La2Pt3MnSi4 (space group P-4m2) | N12 | magnetic moment 0.26 μB per atom
RuCo2PtAl4 intermetallic (space group R-3m), (11-20)-oriented surface, 4.1 Å thick layer | HSE06 hybrid DFT | magnetic moment 0.43 μB per atom
RhCo2Pt intermetallic (space group I-4m2), (100)-oriented surface, 5.5 Å thick layer | optB88-vdW | magnetic moment 1.20 μB per atom
titanium vanadium gallium sulfide Ti2V2GaS8 (space group Imm2) | DFT (PBEsol) | magnetic moment 0.07 μB per atom